Calculated properties

A (110) slab of Ti2NbCN2 (space group I4/mmm) (thickness t = 8.6 Å) was studied in PET-MAD-S 1.6 (machine-learned potential), where its E_surf equals 1.35 J/m².